First-principles data

| crystal | space group | case | theory | remark | result |
|---|---|---|---|---|---|
| SrAl2S4 | I422 | +0.8% biaxial strain in the (110) plane | r2SCAN meta-GGA | - | lowest ω_opt(Γ) (< 0 if imaginary) 63.13 cm^-1; relative permittivity ε_r (electronic contribution, averaged over directions) 4.208; orientationally averaged refractive index in the long-wavelength limit 2.051 |
| Pb2Cd2S3Te | Cm, #8 | +1.6% uniaxial strain along [010] | PET-MAD-S 1.6 (machine-learned potential) | doubtful: the cells may differ in a second way, such as a distortion that only some of them made, so their differences needn't come from the stated change | lowest ω_opt(Γ) (< 0 if imaginary) 32.48 cm^-1 |
| ordered GaAs0.5Sb0.5 | P3m1, #156 | - | r2SCAN meta-GGA | - | lowest ω_opt(Γ) (< 0 if imaginary) 40.23 cm^-1 |
| Cd4Zn3Se7 | R3m | - | DFT (PBEsol) | - | lowest ω_opt(Γ) (< 0 if imaginary) 20.94 cm^-1; orientation-averaged phonon thermal conductivity at 300 K 4.113 W/(m K); phonon thermal conductivity κ_ph in the plane normal to c at 300 K 4.296 W/(m K); c-axis κ_lat at 300 K 3.747 W/(m K); directionally averaged lattice thermal conductivity at 300 K without isotope scattering 4.190 W/(m K) |